With r²SCAN+rVV10, we obtain for Ag6TaVS8 (space group #115) a K_0 of 26 GPa.
With r²SCAN, we obtain for PbCdOCl2 (space group P21/c) a K_0 of 31 GPa.